(100) Ga2Pd7Sc surface [I4/mmm, #139], 8.0-Å-thick slab by HISS → DOS within ~0.2 eV of E_F 0.239 states/eV per atom
MgWO4 (magnesium tungstate) [C2/c, #15], atomically thin sheet, 1-layer-thick film by r2SCAN+D3(BJ) → E_vac − E_VBM 8.79 eV
IrLaRhSb2 [P4/nmm, #129], neutral antimony vacancy defect (Vac_Sb) (4-fold site), 30-atom host supercell, chemical potentials taken from the elemental phases by DFT (r2SCAN) → formation energy 2.31 eV
(111) Ga2NSc6 surface [Fm-3m, #225], 10.0-Å-thick slab by DFT (r2SCAN) (remark: doubtful: the smearing may have much effect on the result) → vacuum work function 3.81 eV
(100) PtRh3 surface [I4/mmm, #139], 7.6-Å-thick slab by hybrid DFT (HSE06) → DOS within ~0.2 eV of E_F 1.231 states/eV per atom
AlAsIn4Sb4 [Imm2, #44], antimony-site tin (Sn_Sb) (site 2 of 4), 1/12 substitution by DFT-PBEsol → energy of substitution 0.75 eV
K2SbSe4Y [P2/m, #10], selenium-site nitrogen (N_Se) (next to 1 Sb and 2 Y), 1/16 substitution by DFT-PBEsol → energy of substitution 2.73 eV
O4V2Zn [I41/amd, #141], vanadium-site gallium (Ga_V), 1/8 substitution by hybrid DFT (HSE06) (remark: doubtful: it includes the strain energy of another functional's geometry) → energy of substitution 2.37 eV